Computed values

Compound & Symmetry & System & Theory & Electron effective mass m* [mₑ] \\
\hline
lead beryllium zinc selenide (PbBe$_{2}$ZnSe$_{4}$) & Pm, #6 & - & r²SCAN & 0.50 \\
Ag3 As2 O8 Sc1 & C2/m, #12 & (100) plane strained biaxially by +2.4% & v2-sregTM & 0.39 \\
C$_{18}$H$_{16}$S$_{2}$ & P2$_{1}$/c, #14 & under 3 GPa pressure & optB88-vdW & 2.35 \\
Cd2 In1 O6 Sb1 & R3, #146 & - & r²SCAN & 0.19 \\